{"compound": "HfSiC2", "space_group": "P3m1, No. 156", "method": "RPBE", "calculated largest spacing between adjacent energy levels near the Fermi level [eV]": 0.951, "calculated occupied-unoccupied gap [eV]": 0.951}
{"compound": "SnMoS2Se2", "space_group": "Pm", "system": "sheet, 1 layer", "method": "r²SCAN+rVV10", "formation energy [eV atom⁻¹]": -0.31}
{"compound": "GaS", "space_group": "P63mc, No. 186", "system": "freestanding sheet, layer count 1", "method": "PBE+D3(BJ)", "conduction band minimum below the vacuum level [eV]": 3.73}
{"compound": "α-Si3N4", "method": "GGA-PBE", "a-axis length [Å]": 7.834, "lattice constant c [Å]": 5.679, "experimental value": "a = 7.75, c = 5.62 Å (α)"}